Simulation summary

r2SCAN with HSE06 band edges gives Mn on the Ga site (Mn$_{\mathrm{Ga}}$) in rhombohedral IGZO [R3m] (Δμ at the growth limit of lowest defect ΔH$_{f}$) (remark: further charges may be stable) a defect formation energy E^f for a mid-gap Fermi level of -0.02 eV.

r2SCAN with HSE06 band edges gives Cl on the O site (Cl$_{\mathrm{O}}$) in tetragonal strontium titanium oxide (Wyckoff position 4a at (0, 0, 0.25), chemical potentials most favourable to the defect) (remark: further charges may be stable; By its imaginary polar vibration the perfect crystal would distort at 0 K, and these numbers are for the undistorted form) a defect formation energy E^f for a mid-gap Fermi level of 0.80 eV.

r2SCAN with HSE06 band edges predicts that Gd on the Y site (Gd$_{\mathrm{Y}}$) in monoclinic YCuSe$_{2}$ [P2/m] (Wyckoff position 1a at (0, 0, 0), chemical potentials most favourable to the defect) has a defect formation energy E^f for a mid-gap Fermi level of 0.03 eV.

r2SCAN with HSE06 band edges gives Ta on the Nb site (Ta$_{\mathrm{Nb}}$) in R-niobia (Δμ at the growth limit of lowest defect ΔH$_{f}$) a defect formation energy E^f for a mid-gap Fermi level of 0.10 eV.

r2SCAN with HSE06 band edges predicts that a Sc interstitial (Sc$_{\mathrm{i}}$) in hexagonal yttrium orthoscandate [P6$_{3}$cm] (Δμ at the growth limit of lowest defect ΔH$_{f}$) has a defect formation energy E^f for a mid-gap Fermi level of -1.39 eV.

r2SCAN with HSE06 band edges gives vanadium on the Ta site in Aurivillius-phase SBT [Cmc2$_{1}$] (Δμ at the growth limit of lowest defect ΔH$_{f}$) (remark: further charges may be stable) a defect formation energy E^f for a mid-gap Fermi level of 0.91 eV.

r2SCAN with HSE06 band edges predicts that Gd on the Sr site (Gd$_{\mathrm{Sr}}$) in hexagonal Sr$_{3}$GaN$_{3}$ [P6$_{3}$/m] (Δμ at the growth limit of lowest defect ΔH$_{f}$) (remark: further charges may be stable) has a defect formation energy E^f for a mid-gap Fermi level of -0.14 eV.

r2SCAN+rVV10 with HSE06 band edges gives H in an interstitial position (H$_{\mathrm{i}}$) in tetragonal Ba$_{2}$OTe [P4/nmm] (Δμ at the growth limit of lowest defect ΔH$_{f}$) a defect formation energy E^f for a mid-gap Fermi level of 0.31 eV.

r2SCAN with HSE06 band edges predicts that Cl on the O site (Cl$_{\mathrm{O}}$) in monoclinic Ba$_{5}$Bi$_{2}$O$_{10}$ [Cc] (4a position, fractional coordinates 0.45, 0.42, 0.37, equilibrated with the crystal's decomposition phases) (remark: further charges may be stable) has a defect formation energy E^f for a mid-gap Fermi level of -0.23 eV.

r2SCAN with HSE06 band edges gives As on the Si site (As$_{\mathrm{Si}}$) in X2-lutetium orthosilicate (Δμ at the growth limit of lowest defect ΔH$_{f}$) a defect formation energy E^f for a mid-gap Fermi level of 0.62 eV.

r2SCAN with HSE06 band edges gives O on the F site (O$_{\mathrm{F}}$) in triclinic Ba(AsF$_{6}$)F [P$\bar{1}$] (most favourable growth environment for this defect, position 2i, (x, y, z) = (0.13, 0.18, 0.58)) a defect formation energy E^f for a mid-gap Fermi level of 1.50 eV.

r2SCAN with HSE06 band edges gives Mn on Mg's site in MgS [F-43m] (in the growth that favours it most) a defect formation energy E^f for a mid-gap Fermi level of 0.26 eV.

r2SCAN with HSE06 band edges gives a Nb-on-Li antisite (Nb$_{\mathrm{Li}}$) in ilmenite-type LN [R$\bar{3}$] (Δμ at the growth limit of lowest defect ΔH$_{f}$) (remark: further charges may be stable) a defect formation energy E^f for a mid-gap Fermi level of -3.41 eV.

r2SCAN with HSE06 band edges predicts that Al on the Ga site (Al$_{\mathrm{Ga}}$) in rhombohedral Ga$_{3}$O$_{3}$(PO$_{4}$) [R3m] (Δμ at the growth limit of lowest defect ΔH$_{f}$) has a defect formation energy E^f for a mid-gap Fermi level of 0.25 eV.

r2SCAN with HSE06 band edges gives Fe on Ge's site in Ba2GeO4 [P21/c] (in the growth that favours it most) (remark: further charges may be stable) a defect formation energy E^f for a mid-gap Fermi level of 0.00 eV.

r2SCAN with HSE06 band edges gives a Hf-on-Zr antisite (Hf$_{\mathrm{Zr}}$) in monoclinic Ca$_{2}$HfZrO$_{6}$ [P2$_{1}$/c] (Δμ at the growth limit of lowest defect ΔH$_{f}$) (remark: further charges may be stable) a defect formation energy E^f for a mid-gap Fermi level of 0.00 eV.